Simulation summary

* amorphous SiO2 of low density, one N2 molecule, at one cell's lowest site, centred 3.19 Å from the nearest atom of the undisturbed glass, closest contact N to O 3.18 Å: PBE0-D3(BJ) on r2SCAN+rVV10 geometries (remark: not checked against measurements; the glass is a bond-switching model) E_sol (vs. free gas, < 0 if bound) -0.24 eV
* molybdenum silicide (Mo5Si3) (space group I4/mcm, #140), (110) surface, outer planes as cut: Si/Mo2/Si2/Mo2 at depths of 0.0/0.1/1.1/2.1 Å, axes: 9.7 × 9.7 × 4.9 Å: RPBE//rev-vdW-DF2 (remark: not checked against measurements) γ_surf (at mid-range chemical potentials) 2.40 J m⁻²
* α-Al2O3 (space group R-3c, #167), nitrogen-for-oxygen substitution paired with a nitrogen-for-oxygen substitution (N_O–N_O), charge +1, spin 1/2, about C1 symmetry, nucleus: Al with 5 O at 1.85 to 1.97 Å and 1 N at 2.04 Å, 2.04 Å from the atom with the most spin: DD-PBE0 on HSE06 geometries (remark: the isotropic part lacks core polarization) isotropic component of the aluminum-27 hyperfine interaction -10.3 MHz, b(²⁷Al) = (A∥ − A_iso)/2 1.60 MHz
* Al/Sc-terminated Al3Sc(111) with one Sc atom 2.6 Å below the surface replaced by P, phosphorus relaxes away from the ideal site: RPBE on rescaled rev-vdW-DF2 geometries (remark: the same calculation in rev-vdW-DF2 missed its lab check on pure metals) formation energy of substitutional P at the Sc site relative to PH3(g) − 3/2 H2(g) and Sc(s) 2.18 eV, energy of the impurity at this site relative to the same kind of site 4.9 Å deep (negative means more stable here) -0.53 eV
* Hf-doped SrTiO3 perovskite (2 Hf replacing Ti per 8 f.u.), one quasi-random cell, stress-free, space group Cc, pseudocubic axes a ≤ b ≤ c, single domain at 0 K and fixed strain: r2SCAN+rVV10 with PBEsol's Born charges and ε∞ (remark: this method missed its lab check; functionals give different space groups; seems to include a switch that may be irreversible; the cell is polar, so this may be a frozen ferroelectric's response; omits the quantum motion that keeps real SrTiO3 non-polar) effective k value along b over ±1 MV/cm 150, electric-field-induced polarisation at 1 MV/cm along the stiffer of +b and −b 9.25 μC/cm², stored energy density U under an electric field of 1 MV/cm in the less polarizable sense along b 3.57 J/cm³, b-axis polarization induced by a 1 MV/cm field of the softer polarity 17.16 μC/cm², energy storage density at 1 MV/cm along b, in the softer direction 3.79 J/cm³
* W (space group Im-3m, #229), uniaxial tension along [100] superimposed on a constant hydrostatic pressure of 4 GPa, other stress components relaxed, stress and strain relative to the hydrostatic state: r2SCAN meta-GGA σ_true (tension, ε = 15%) 33.6 GPa, σ_true (tension, ε = 17.5%) 33.1 GPa, σ_true (tension, ε = 20%) 30.5 GPa
* gaseous Al(SH)⁻, doublet, anion of: (sulfanyl)aluminium: ωB97X-D3(BJ) (remark: more diffuse functions might bind the anion more) zero-point energy EZP 0.223 eV
* CF4 adsorbed on Ir(111): optB88-vdW//rev-vdW-DF2 (remark: the same calculation in rev-vdW-DF2 missed its lab check on binding energies) harmonic free energy of adsorption at 10 Pa and 200 °C 0.82 eV, harmonic free energy of adsorption at 10 Pa and 300 °C 1.02 eV, harmonic free energy of adsorption at 10 Pa and 400 °C 1.22 eV
* reaction RhCl2(OH)(g) → RhCl(OH)(g) + Cl(g): r2SCAN-D4//ωB97X-D3(BJ) (remark: not checked against measurements; a ground state's spin is unsure) BDE(0 K) 2.71 eV
* InGaZnO4 (space group P2/m), Sn on Ga's site next to a vacancy of Ga, with its cations ordered, in its lowest form at each charge: HSE06 hybrid DFT (remark: not checked against measurements) lowest eigenvalue of the elastic dipole tensor in charge state -2, with the Fermi level at the VBM (positive for lattice expansion) 8.5 eV, intermediate principal value of the elastic dipole tensor (positive = expansive) for charge state -2, Fermi level at the VBM 14.6 eV, elastic dipole tensor, max. principal value (q = -2, EF at VBM, > 0 for expansion) 21.2 eV
* CHCHCHCHCHCO* on Rh(111): rev-vdW-DF2 shortest C–Rh bond length between adsorbate and surface 2.01 Å, shortest O–Rh bond length between adsorbate and surface 2.11 Å, longest C-C bond length in the adsorbate 1.46 Å, internal C-O bond length of the adsorbate 1.28 Å
* an isolated pair of neutral Sc and Mo atoms, lowest electronic state found: scalar-relativistic r2SCAN E(next) − E(lowest) for the electron configurations found at R = 0.4 Å 0.17 eV, E(next) − E(lowest) for the electron configurations found at R = 1 Å 0.20 eV, E(next) − E(lowest) for the electron configurations found at R = 1.1 Å 0.04 eV, E(next) − E(lowest) for the electron configurations found at R = 1.2 Å 0.77 eV, E(next) − E(lowest) for the electron configurations found at R = 1.5 Å 0.59 eV, E(next) − E(lowest) for the electron configurations found at R = 1.6 Å 0.09 eV
* thermal ALD of NbSi2 on Si-terminated NbSi2(10-12) from NbI5, then SiH3Cl, doses: 10 Pa for 2 s then 100 Pa for 10 s, with 5 s purges: a mean-field microkinetic model on rev-vdW-DF2 (worse than guessing on published processes) (remark: this model missed its lab check; saturation is unsure, as dense layers rebuild the surface; rests on which adsorbates are assumed to crowd each other; the precursor may go on decomposing, so the real window may end far lower; by-products leave only because the model's crowding weakens their binding; near this end, the outcome rests on a by-product's vapour pressure, which is very unsure; near this end, growth may be false, as a reactant would probably just condense) lower limit of the ALD temperature window (scanned from 50 to 400 °C) 100 °C
* product complex of the gas-phase protolysis Ni(CH2CHCH2)Cp + HI → NiCpI + CH3CHCH2, singlet state: PW6B95-D3(BJ)//ωB97X-D3(BJ) (remark: not checked against measurements) H − H(separated reactants) at 298 K -122.4 kJ/mol
* pristine (-111) facet of m-HfO2, surface O atom (bonded to 3 Hf; 1.0 Å below the surface's top heavy atom; one of 6 alike): r2SCAN ΔSCF on r2SCAN+rVV10 geometries (remark: its lab check passed, but had no case like this) vacuum-referenced O 1s core-level binding energy calibrated against one experimental peak 535.04 eV, XPS chemical shift of O 1s from the substrate component -0.44 eV, O 1s XPS shift due to initial-state effects, measured from the substrate's own peak -0.62 eV, final-state contribution to the O 1s core-level shift relative to the substrate peak 0.18 eV
* RhCl(CO)2 + Si2H6 → Rh(SiH3)(CO)2 + SiH3Cl silylation transition state in the gas phase, singlet pathway: ωB97X-D3(BJ) imaginary frequency ν‡ (absolute value) 164 cm^-1, d(Rh–Si) of the additional bond between the reactants 2.49 Å, order of the additional rhodium-silicon bond between the two reacting species from Mayer analysis 0.59, Hirshfeld group charge Q of the atoms originating from the first reactant 0.10 e
* Ru(0001), with a quarter layer of O in hcp hollows (2×2), C atom (bonded to H, O and 2 C) of intact adsorbed AlMe2(OiPr), coverage 0.99 per nm²: r2SCAN ΔSCF on r2SCAN+rVV10 geometries (remark: its lab check passed, but had no case like this) C 1s binding energy (referenced to the Fermi level, calibrated to one measured line) 285.48 eV
* a-InGaZnO (In:Ga:Zn = 1:1:4), In atom (bonded to 5 O; to 6 O without the defect; 3.54 Å from the defect) at an O vacancy (charge 0; the missing O was bonded to 4 Zn; nearest metals Zn at 1.5 Å, Zn at 1.8 Å, Zn at 1.9 Å, Zn at 3.2 Å and Zn at 3.3 Å): HSE06 on r2SCAN geometries (remark: such values missed their lab check, which had only other elements; a learned potential made the glass) C_Q(¹¹⁵In) -196 MHz
* the reaction Al(CH3)2* + MoOCl3* → Al(CH3)2Cl* + MoOCl2* on Mo(110): RPBE//rev-vdW-DF2 (remark: this method puts whole depositions too far uphill) ΔEr (each adsorbed species calculated separately) -0.04 eV
* gas-phase silylation Co(tmeda)Cl2 + Si2H6 → Co(tmeda)(SiH3)Cl + SiH3Cl, tmeda: tetramethylethylenediamine: ωB97X-D3(BJ) length of the first reactant's cobalt–chlorine bond undergoing reaction 2.21 Å, Co–Cl Mayer bond order in the first reactant (reacting bond) 0.85, first reactant's Hirshfeld charge on cobalt 0.26 e, r_Si–Si (reacting bond, reactant 2) 2.33 Å, Mayer bond index of the reacting Si–Si bond of the second reactant 0.95, second reactant's Hirshfeld charge on the reaction-site silicon atom 0.2 e
* [Cu(C6H4N3)(H2O)4]⁺(aq), square pyramidal, doublet, ligand bound by 1 ring N; ligand, in any protonation state: benzotriazole: B3LYP-D4/C-PCM with no outer waters d(O–H) of the most positively charged hydrogen 0.972 Å, zero-point energy correction 512.9 kJ/mol, CN_Cu 5
* I* on O-precovered, Al/Ni-terminated NiAl(110) (10.7 O/nm²), 0.94 nm² of surface per periodic cell: rev-vdW-DF2 (remark: this method missed its lab check on clean surfaces; the surface itself rearranges) binding energy to the surface (negative if bound) -2.43 eV, ΔΔE_ads vs. clean surface (positive = weaker binding) 0.31 eV
* wurtzite ZnO (space group P63mc, #186), nitrogen interstitial (N_i), M_tot = 0 μ_B at q = +3, M_tot = 1 μ_B at q = +2: HSE06 hybrid DFT (remark: the same atoms are lower as another defect; one charge is never the lowest (negative U); the carrier changes its orbital on the way; from an extrapolated curve; such barriers missed their lab check, and real ones can be far lower) classical thermal barrier for electron capture from the 1D configuration-coordinate model, starting charge state +3 0.01 eV
* 4H-SiC, carbon–silicon divacancy (V_C–V_Si), 4H polytype, charge -3, spin 1/2, on the hexagonal site of C and the quasi-cubic site of Si, about Cs symmetry, nucleus: Si with 4 C at 1.87 to 1.90 Å, 6.2 Å from the atom with the most spin, mean of 2 alike: HSE06 hybrid DFT (remark: the isotropic part lacks core polarization) isotropic HFCC of ²⁹Si -16.9 MHz, anisotropic part b of the silicon-29 hyperfine interaction (where A∥ = a + 2b) -1.23 MHz